Within HSE06, Ba₃OS₂ (P-3m1) (under uniaxial strain of +2.4% in the [1-100] direction) is found to have a mean transverse strain of -0.800 %.